{"formula": "monoclinic CoNbHfSi₂", "sg": "C2/m, #12", "case": "(20-1)-oriented surface, terminated by Hf over NbSi", "xc": "DFT (r2SCAN)", "mean tensile surface stress (τ11 + τ22)/2 [N/m]": 1.1}
{"formula": "tetragonal La₂PS", "sg": "P4/mmm, #123", "case": "(100)-oriented surface, terminated by half a layer of LaP over LaS", "xc": "r²SCAN+rVV10", "work function φ [eV]": 2.68}
{"formula": "cubic YLa₃O₆", "sg": "Ia-3, #206", "case": "vacant O site (Va_O), Δμ at the growth limit of lowest defect ΔHf", "xc": "r²SCAN with HSE06 band edges", "remark": "further charges may be stable", "formation energy at the VBM for charge state +2 [eV]": -6.32, "formation energy at the VBM for charge state +1 [eV]": -3.48, "formation energy at the VBM for charge state 0 [eV]": 0.46}
{"formula": "tetragonal Zn₅PtZr", "sg": "P4/mmm, #123", "case": "(001)-oriented surface, terminated by half a layer of Pt over 2 Zn", "xc": "DFT (r2SCAN)", "work function φ [eV]": 4.15}
{"formula": "monoclinic ZrO2", "sg": "P21/c", "case": "Cl on O's site next to Y on Zr's site", "xc": "hybrid DFT (HSE06)", "remark": "the host may rearrange around Cl_O–Y_Zr(+2)", "metastable trap level Et − Ev (+3/+2) [eV]": 0.17, "metastable trap depth Ec − Et (+3/+2) [eV]": 5.03, "metastable trap level Et − Ev (+2/+1) [eV]": 0.90, "metastable trap depth Ec − Et (+2/+1) [eV]": 4.30}
{"formula": "orthorhombic Ti₂NiO₅", "sg": "Cmcm, #63", "case": "(100)-oriented surface, terminated by Ti2NiO5 over Ti2NiO5, from the bulk band edges", "xc": "r²SCAN+U", "ionization potential [eV]": 6.34}
{"formula": "tetragonal Mo₄ThK₄O₁₆", "sg": "I4₁/a, #88", "case": "(100)-oriented surface, terminated by O (out of MoO) over K, O, Mo (out of MoO) and 2 O, from the bulk band edges", "xc": "DFT (r2SCAN)", "ionization potential [eV]": 7.22}
{"formula": "4H-AlN", "sg": "P63mc", "case": "N on Al's site, site 2a at 0 0 0", "xc": "r²SCAN with HSE06 band edges", "remark": "further charges may be stable", "unpaired electron count at charge +2": 0.00, "unpaired electron count at charge +1": 1, "unpaired electron count at charge 0": 0.00, "unpaired electron count at charge -1": 1}
{"formula": "tetragonal Y₄Si₂O₇S₃", "sg": "I4₁/amd, #141", "case": "vacant O site (Va_O), 32i, frac. coords. 0.12 0.11 0.04, growth conditions minimizing the defect's E_form", "xc": "r²SCAN with HSE06 band edges", "remark": "further charges may be stable", "formation energy at the VBM for charge state +2 [eV]": -1.88, "formation energy at the VBM for charge state +1 [eV]": 0.09, "formation energy at the VBM for charge state 0 [eV]": 1.16}
{"formula": "zinc blende InP", "sg": "F-43m, #216", "case": "O incorporated on the P sublattice (O_P)", "xc": "hybrid DFT (HSE06)", "remark": "at or just beyond a band edge in HSE06", "trap level Et − Ev (0/−1) [eV]": 1.43, "trap depth Ec − Et (0/−1) [eV]": -0.08}
{"formula": "trigonal Tb₂SiCl₂", "sg": "P-3m1, #164", "case": "H interstitial defect (Hᵢ)", "xc": "r²SCAN+rVV10 with HSE06 band edges", "remark": "4f levels left out", "trap level Et − Ev (+1/0) [eV]": 0.18, "trap depth Ec − Et (+1/0) [eV]": 0.01}
{"formula": "tetragonal ordered ZnSe₀.₅S₀.₅", "sg": "P-4m2, #115", "case": "vanadium incorporated on the Zn sublattice, Δμ at the growth limit of lowest defect ΔHf", "xc": "r²SCAN with HSE06 band edges", "formation energy at the VBM for charge state +3 [eV]": 0.36, "formation energy at the VBM for charge state +2 [eV]": -0.13, "formation energy at the VBM for charge state +1 [eV]": -0.28, "formation energy at the VBM for charge state 0 [eV]": 1.27, "formation energy at the VBM for charge state -1 [eV]": 4.39}